{"compound": "monoclinic hafnia", "system": "H–Ca complex (H_i–Ca_Hf), charge 0, spin 1/2, about C1 symmetry, nucleus: Ca with 1 H at 2.18 Å and 7 O at 2.21 to 2.48 Å, part of the defect, 2.48 Å from the atom with the most spin", "method": "PBEsol on HSE06 geometries", "remark": "this charge is never the stable one", "net spin on the atom (in its Voronoi cell) [electrons]": 0.006}
{"compound": "4H-SiC", "space_group": "P63mc", "system": "Ti on Si's site next to interstitial F, 4H polytype, charge 0, spin 1/2, on the quasi-cubic site of Si, about Cs symmetry, nucleus: Ti with 1 F at 1.87 Å, 4 C at 1.99 to 2.20 Å and 3 Si at 2.53 to 2.58 Å, part of the defect and with the most spin", "method": "r2SCAN on HSE06 geometries", "remark": "this charge is never the stable one", "net spin on the atom (in its Voronoi cell) [electrons]": 0.585}